DFT results

amorphous In-Ga-Zn oxide (In:Ga:Zn = 5:1:6), Ga atom (with a share of the trapped electrons; neighbours O at 1.91, 1.93 and 1.98 Å; nearest metal Zn at 2.42 Å; 1.71 Å from the defect) at an O vacancy with one H 2.0 Å away (charge -1; as H on metal; the missing O was bonded to 1 In, 1 Ga and 1 Zn; the metals nearest to the vacant site are Zn at 1.6 Å, Ga at 1.7 Å, In at 2.3 Å, Zn at 3.4 Å and In at 3.4 Å) by HSE06 ΔSCF on r2SCAN geometries (remark: not checked against measurements; a learned potential made the glass; it may ionize in a larger cell; metals trap two of the electrons, and in HSE06 such forms are almost never as stable as charge +1; without the cell's charged background, about 0.2 eV higher per unit of positive charge) => Ga 2p core-level shift (CLS) from the mean Ga binding energy in the pristine film -0.95 eV